Calculated properties

a-InGaZnO₄ with an OH site density of 6.9 sites/nm², reaction Ru(tmm)(CO)3 → Ru(tmm)(CO)2* + CO (Ru(tmm)(CO)3 = tricarbonyl(trimethylenemethane)ruthenium) at a full inhibitor layer of butanethiol (bound by BuSH + OH* → C4H9S* + H2O; 5.2 per nm²), less one molecule per cell,, simulation cell cross-section 1.16 nm² | HSE06-D3(BJ)//r2SCAN+rVV10 (remark: not checked against measurements; one patch of a glass that a learned potential made; the slab has a lower form) | reaction energy (from the separated reactants to the adsorbed products) 2.43 eV | reaction energy (from the separated reactants to the separated products) 2.45 eV
surface reaction SiH₃Cl_ads → SiH₃_ads + Cl_ads on NiSi(010) terminated by both Ni and Si atoms (axis convention b < a < c) | RPBE//rev-vdW-DF2 (remark: not checked against measurements; a pose with a barely broken bond is lower) | reaction energy (each species adsorbed separately) -0.48 eV
SiCl₂CH₃* → CH₃* + SiCl₂* on Si-terminated IrSi(011) (b < a < c) | harmonic transition-state theory on r2SCAN+rVV10//rev-vdW-DF2 (remark: the same calculation in rev-vdW-DF2 missed its lab check on barriers) | log10 of the forward rate constant in s⁻¹ (200 °C) 2.9 | log10 of the forward rate constant in s⁻¹ (300 °C) 4.6 | log10 of the forward rate constant in s⁻¹ (400 °C) 5.8 | log10 of the backward rate constant in s⁻¹ (300 °C, per site at unit coverages) 0.0
O vacancy near the interface of SiO₂ on both polar faces of 4H-SiC, 3.4 Å from interface 1 on the amorphous SiO₂ side, Si-face (0001) 4H-SiC/SiO₂ interface, bonded to 2 Si atoms | HSE (remark: one site in one model; shallow levels aren't counted) | stable charge with the Fermi level at the VBM of 4H-SiC 2 e | stable charge with the Fermi level at the CBM of 4H-SiC 0.00 e
single Pt atom on free-standing graphene with a six-atom vacancy (one ring removed) whose 6 edge atoms are substituted by O | HSE06+rVV10 on r2SCAN+rVV10 geometries (remark: the same calculation in r2SCAN+rVV10 missed its lab check) | binding energy (at its deepest site, against the free atom, positive if bound) 2.34 eV | energy relative to the free atom (at the transition state for passing through) -0.14 eV | energy relative to an adatom on the pristine sheet (at its deepest site) -0.74 eV | energy relative to an adatom on the pristine sheet (at the transition state for passing through) 1.46 eV
a-SiO₂ with an OH site density of 4.1 sites/nm², reaction O-H* + Ru(EtCp)2 → O-Ru(EtCp)* + EtCpH (Ru(EtCp)2 = bis(ethylcyclopentadienyl)ruthenium) at a full inhibitor layer of hexamethyldisilazane (bound by SiMe3(NHSiMe3) + H* → SiC3H9* + SiC3H11N; 2.8 per nm²), 10 Pa gas pressure, 1.45 nm² cell | transition-state theory on HSE06-D3(BJ)//r2SCAN+rVV10 (remark: not checked against measurements; from a constrained structure, not a true saddle; one patch of a glass that a learned potential made; the final products' energy is unknown; the slab has a lower form; with estimated vibrations) | log10 of the net rate per site in s⁻¹, ignoring competing reactions (150 °C) -66.4 | log10 of the net rate per site in s⁻¹, ignoring competing reactions (250 °C) -54.4 | log10 of the net rate per site in s⁻¹, ignoring competing reactions (350 °C) -46.1
dissociation step *SiHN(CH₃)₂ → *N(CH₃)₂ + *SiH on the (111) facet of Mo | optB88-vdW//rev-vdW-DF2 (remark: not checked against measurements) | reaction energy (each species adsorbed separately) -0.20 eV
the midpoint of the slip by 1/6[11-2] on (111) in a random fcc Al0.917Ge0.083 alloy, without segregation | r²SCAN (remark: rough) | expansion normal to the fault 0.12 Å
amorphous Ta2O5 with 4.7 OH per nm², bis(ethylcyclopentadienyl)ruthenium adsorbed on a full inhibitor layer of ethanol (bound by EtOH + OH* → C2H5O* + H2O; 4.7 per nm²), 1.27 nm² cell | transition-state theory on ωB97M-V//r2SCAN+rVV10 (remark: not checked against measurements; one patch of a glass that a learned potential made; the slab has a lower form; with estimated vibrations) | log10 of the rate constant of molecular desorption in s⁻¹ (150 °C) 10.8 | log10 of the rate constant of molecular desorption in s⁻¹ (250 °C) 12.2
reaction Ni(CH2CHCH2)(Cp)* → Ni(Cp)* + CH2CHCH2* on Al/Ni-terminated NiAl(110) | r2SCAN+rVV10//rev-vdW-DF2 (remark: the same calculation in rev-vdW-DF2 missed its lab check; DFT didn't follow the whole path) | activation barrier from the adsorbed reactant 1.18 eV | energy of the transition state relative to the gas-phase reactant 0.51 eV
gaseous InMe2(NCO), name: (isocyanato)dimethylindium | ωB97M-V//ωB97X-D3(BJ) | In 5p share of the extra electron's orbital in the relaxed anion 44 % | In 5s share of the extra electron's orbital in the relaxed anion 24 % | C 2p share of the extra electron's orbital in the relaxed anion 13 % | H 1s share of the extra electron's orbital in the relaxed anion 4 % | share of the extra electron's orbital in the relaxed anion that lies outside the free atoms' occupied shells 8 % | root-mean-square radius of the extra electron's orbital in the relaxed anion 2.2 Å
a free-standing (010) film of 6 cation layers cut from antipolar orthorhombic (Pbca) ZrO2, indexed on a 10.1 × 5.3 × 5.1 Å cell, bare | r2SCAN+rVV10 (remark: not checked against measurements) | effective coordination number in cation layer 1 (counted from the surface, mean of both faces) 5.2 | effective coordination number in cation layer 2 (counted from the surface, mean of both faces) 6.7 | effective coordination number in cation layer 3 (counted from the surface, mean of both faces) 6.8
amorphous HfO₂ network, reaction Hf-O + H2O → Hf-OH + H-O of one molecule with one Hf-O bond, attack on the Hf of an HfO6 unit at one 2.08 Å bond chosen for a low saddle point, leaving O shared by 3 Hf at 106° and 147° to that bond | transition-state theory on r2SCAN+rVV10 (remark: not checked against measurements; a learned potential made the glass; other bonds change too; the search is unsure in glasses with a metal; the attacked bond doesn't fully break; no tunnelling or back reaction) | log10 of the rate constant in s⁻¹ (once the molecule is beside the bond, 400 °C) 9.0 | log10 of the rate per bond in s⁻¹ (in equilibrium with the gas at 1 bar, 400 °C) 9.0 | log10 of the rate constant in s⁻¹ (once the molecule is beside the bond, 900 °C) 10.6 | log10 of the rate per bond in s⁻¹ (in equilibrium with the gas at 1 bar, 900 °C) 7.5
alpha-Al2O3 (R-3c), interstitial O next to interstitial O, charge -1, spin 1/2, about C1 symmetry, nucleus: O with 3 Al at 1.80 to 1.86 Å, 2.19 Å from the atom with the most spin | DD-PBE0 on HSE06 geometries (remark: this charge is never the stable one) | isotropic ¹⁷O hyperfine coupling a -14.9 MHz | axial ¹⁷O hyperfine coupling b (A∥ = a + 2b) -8.97 MHz | quadrupole coupling eQVzz/h of ¹⁷O 4.06 MHz | net spin on the atom (in its Voronoi cell) 0.046 electrons
amorphous form of Ga₂O₃, Ga atom (neighbours O at 1.91, 1.91, 1.93, 1.94 and 2.21 Å; nearest metal Ga at 2.96 Å; 3.76 Å from the defect) at an O vacancy (charge +1; the missing O was bonded to 3 Ga; nearest metals Ga at 1.6 Å, Ga at 1.9 Å, Ga at 2.3 Å, Ga at 3.0 Å and Ga at 3.7 Å) | HSE06 on r2SCAN geometries (remark: not checked against measurements; a learned potential made the glass; this method's Ga and In couplings were 30 to 70% too small in two measured radicals; the isotropic part lacks core polarization; this form is never the stable one in HSE06) | isotropic ⁶⁹Ga hyperfine coupling 57.5 MHz | principal ⁶⁹Ga hyperfine value (smallest in size) 54.9 MHz | principal ⁶⁹Ga hyperfine value (middle in size) 55.1 MHz | principal ⁶⁹Ga hyperfine value (largest in size) 62.6 MHz
first intermediate in the aqueous cleavage of the Si-C bond of Si(OH)F2-CH3 (a cluster model of a low-k organosilicate) by HF2⁻, 3 further explicit waters, etchant at 1 mol/L, associative path; at this point: adduct | ωB97M-V/SMD//B3LYP-D4 | Si-C Wiberg bond order (bond to the leaving group) 0.78 | intrinsic atomic orbital charge on the central Si 1.90 e | intrinsic atomic orbital charge on the leaving C -0.93 e